First-principles data

Task: estimate the DFT (PBEsol) result for 27R-SiC (uniaxially strained by -0.8% along [11-20]).
Answer: length of lattice vector a 3.076 Å, length of lattice vector c 68.03 Å, crystal density 3.241 g/cm³, mean distance to the closest neighbouring atom 1.878 Å, shortest C nearest-neighbour distance 1.877 Å and distance from carbon to the furthest atom in its first coordination sphere 1.893 Å
When unstrained SiC (27R, R3m) is measured, a = 3.079, c = 67.996 Å and the density is 3.21 g/cm³.

Q: What does DFT (PBE) give for ordered Zr0.25Ti0.75O2 (P2/m) (biaxially strained by -1.5% in the (100) plane)?
A: The length of lattice vector a is 4.786 Å, the b is 3.010 Å, the length of lattice vector c is 9.275 Å, the crystal density is 4.509 g/cm³, the mean distance to the closest neighbouring atom is 1.981 Å and the shortest O nearest-neighbour distance is 1.964 Å.

Q: What does DFT (LDA) give for ordered LaGa0.5Al0.5O3 (C2/m) (biaxially strained by -1% in the (001) plane)?
A: The length of lattice vector a is 9.200 Å, the b is 5.305 Å, the length of lattice vector c is 5.415 Å, the crystal density is 7.225 g/cm³, the mean distance to the closest neighbouring atom is 1.986 Å and the shortest Al nearest-neighbour distance is 1.873 Å.

Task: estimate the DFT (PBEsol) result for ordered Hg0.125Cd0.875S0.75Te0.25 (P3m1) (biaxially strained by +2% in the (0001) plane).
Answer: length of lattice vector a 4.323 Å, length of lattice vector c 27.35 Å, crystal density 5.384 g/cm³, mean distance to the closest neighbouring atom 2.571 Å, shortest Cd nearest-neighbour distance 2.516 Å and distance from cadmium to the furthest atom in its first coordination sphere 2.830 Å